{"formula": "Ta2Si", "sg": "I4/mcm", "case": "free-standing 0.45 nm diameter [100] nanowire, 6 atoms per repeat, as Ta4Si2", "xc": "r²SCAN", "density of states at the Fermi level [states/(eV atom)]": 1.09}